Co3CuAl2 (P4mm), -1.5% biaxial strain in the (001) plane | HSE06 hybrid DFT | density of states N(E) averaged over approximately EF ± 0.2 eV: 0.292 states/eV per atom | DOS spin polarization near EF: -16.33 % | largest single-site spin moment (m_max): 1.889 Bohr magnetons | E_strained − E_unstrained: 6.492 meV atom⁻¹ | average of the two in-plane principal stresses (tension taken as positive): -3.176 GPa
hexagonal zirconium arsenide (Zr₂As) (P-62m), using the Ti₂As cell parameters | r2SCAN meta-GGA | electrical resistivity at 300 K: 73.6 micro-ohm cm
tetragonal intermetallic AgAuIn₂ (P4/mmm), at 10 GPa | DFT-LDA (remark: doubtful) | mean Fermi speed: 10.52 10⁵ m/s
SOI2 (P21/m) | r2SCAN+D3(BJ) | ΔEf: -0.48 eV per atom
trigonal intermetallic Pt₂In₂Sn (P-3m1) | GAM | density of states N(E) averaged over approximately EF ± 0.2 eV: 0.298 states/eV per atom
monoclinic IO₂F (iodyl fluoride) (Cc), (010)-plane biaxial strain: +2% | PET-OMat-S+D3(BJ) (machine-learned potential) | lowest ω_opt(Γ) (< 0 if imaginary): 77.12 cm-1
monoclinic Mg₅AsP₇ (Cm) | r2SCAN meta-GGA | calculated band gap: 0.74 eV
rhombohedral AgLuSSe (R-3m), ε_biax = +3% in the (11-20) plane, all other strains zero | r2SCAN meta-GGA | E_strained − E_unstrained: 17.50 meV atom⁻¹ | average of the two in-plane principal stresses (tension taken as positive): 3.864 GPa
hexagonal BaO (barium oxide) (P6₃/mmc) | DFT-LDA | ΔEf: -2.86 eV per atom; vs expt.: BaO (cubic, Fm-3m): formation enthalpy -558.1 kJ/mol (293 K)
tetragonal intermetallic W₅Ru₃ (P-4m2) | HSE06 hybrid DFT | ΔEf: 0.13 eV per atom
tetragonal intermetallic YZn₂Al₂ (I4/mmm) | HSE06 hybrid DFT | ΔEf: -0.44 eV per atom
monoclinic Sn₂Ge₃Se₂Te₂S (Cm) | DFT (PBEsol) | frequency of the highest optical mode at Γ in the computed cell: 194.7 cm-1
rhombohedral Al₇P₃Bi₂Sb₂ (R3m) | PET-OMAD-S (machine-learned potential) | elastic modulus C44: 24.72 GPa | Voigt-Reuss-Hill Poisson ratio ν_VRH: 0.299 | longitudinal wave speed cL in a polycrystal: 4.636 km s⁻¹ | polycrystalline transverse sound velocity: 2.482 km s⁻¹ | ΘD (elastic): 279.5 K
Bi3SbSe2Te4 (R3m) | r2SCAN+D3(BJ)-ATM | electron effective mass m*: 0.17 m_e
2H-YCuO2 (P63/mmc), at 10 GPa | PET-OMat-S (machine-learned potential) | volume: 14.4 Å^3/atom
BaLaPd2As2 (P-3m1) | mBEEF | density of states N(E) averaged over approximately EF ± 0.2 eV: 0.257 states/eV per atom